Calculated properties

According to DFT-r2SCAN, trigonal Zn₇MgS₆Se₂ [P3m1, trigonal] (under biaxial strain of -1.5% in the (0001) plane) has a hole effective mass m_h* harmonically averaged over directions of 0.446 m₀, a strain-induced change in total energy of 4.564 meV/atom and an average in-plane stress (tensile positive) of -2.311 GPa.
At the DFT-PBE level, tetragonal HfZrPb₂O₆ [P4mm, tetragonal] shows a hole effective mass m_h* harmonically averaged over directions of 0.626 m₀.
According to rev-vdW-DF2, tetragonal Hf₂SrBaO₆ [P4/mmm, tetragonal] (+1.2% strain applied along the [001] axis) has a hole effective mass m_h* harmonically averaged over directions of 1.163 m₀.
At the DFT-PBEsol level, orthorhombic H₂Mg₂SiO₅ [Imm2, orthorhombic] shows a hole effective mass m_h* harmonically averaged over directions of 6.690 m₀.